First-principles data

one V atom on a substrate-free 1T-SnS<sub>2</sub> single layer with an isolated S vacancy in the upper atomic plane of S, at the transition state for crossing the sheet | r2SCAN+rVV10 | height above the sheet's mid-plane: 1.91 Å | Bader charge of V: 1.06 e | Hirshfeld moment of V: 2.79 μB | net spin moment: 3 μB | shortest V-S distance: 2.35 Å | shortest V-Sn distance: 2.62 Å